Simulation summary

[r2SCAN] NaOsBr6 [R-3m], at 1 gigapascals: total magnetic moment per atom = 0.38 μB per atom
[HSE06+D3(BJ)] C30H15IN9 [P1]: total magnetic moment per atom = 0.02 μB per atom
[EV93] Zr2V2S7Se [Cm]: total magnetic moment per atom = 0.17 μB per atom
[r2SCAN] Fe5Al2 [R-3m]: total magnetic moment per atom = 1.65 μB per atom
[r2SCAN] LaCo2 [Fd-3m], magnetic ordering: ferromagnetic (remark: doubtful): total magnetic moment per atom = 0.51 μB per atom
[r2SCAN] Fe5Al3 [Cmmm], -1.5% uniaxial strain along [001] (remark: doubtful: it relaxed to a cell whose proportions differ from the given one's by over 8%): total magnetic moment per atom = 1.48 μB per atom
[vdW-DF-cx] MnPd4Au [P-1]: total magnetic moment per atom = 0.00 μB per atom
[r2SCAN] YTiF6 [Fm-3m], +0.5% biaxial strain in the (110) plane: total magnetic moment per atom = 0.12 μB per atom
[PBEsol] Ni3Ag2Cu2 [C2/m]: total magnetic moment per atom = 0.16 μB per atom
[MS-PBEl] LiMn3C [Pm-3m]: total magnetic moment per atom = 1.63 μB per atom
[r2SCAN] CoNiInSb [Pmma], +1.5% equibiaxial strain in (100): total magnetic moment per atom = 0.27 μB per atom
[r2SCAN] NpNi2Ge2 [I4/mmm] (remark: not the ground state): total magnetic moment per atom = 0.87 μB per atom
[PBEsol] FePdS2 [P-6m2] (remark: doubtful): total magnetic moment per atom = 0.27 μB per atom
[r2SCAN] Dy2CuO4 [I4/mmm]: total magnetic moment per atom = 1.45 μB per atom
[PBEsol] LaMnGe [Pmmn], ferromagnetic alignment: total magnetic moment per atom = 0.61 μB per atom
[HSE06] FeIrPtGa [F-43m], using the FeIrNiGa cell parameters: total magnetic moment per atom = 0.94 μB per atom